{"formula": "V4NiPd", "sg": "Cmmm, orthorhombic", "case": "+3% biaxial strain in the (001) plane", "xc": "r2SCAN meta-GGA", "volume [Å³/atom]": 13}
{"formula": "Y2NBi", "sg": "P4/nmm, tetragonal", "xc": "PET-MAD-S 1.6 (machine-learned potential)", "volume [Å³/atom]": 23}
{"formula": "Cs4BaSr3Bi4", "sg": "I-42m, tetragonal", "case": "-0.8% biaxial strain in the (001) plane", "xc": "DFT (PBEsol)", "volume [Å³/atom]": 49}
{"formula": "Ni5Ge", "sg": "Cmmm, orthorhombic", "xc": "DFT (PBEsol)", "volume [Å³/atom]": 11}
{"formula": "Zr4W", "sg": "P-1, triclinic", "xc": "PET-OMat-S (machine-learned potential)", "volume [Å³/atom]": 22}
{"formula": "BaMg4Sn2Si", "sg": "P4/mmm, tetragonal", "xc": "r2SCAN meta-GGA", "volume [Å³/atom]": 26}
{"formula": "B8 BaO", "case": "-3% biaxial strain in the (11-20) plane", "xc": "sX-LDA", "volume [Å³/atom]": 19}
{"formula": "TiRhPdAg", "sg": "Pmmm, orthorhombic", "xc": "HSE06 hybrid DFT", "volume [Å³/atom]": 15}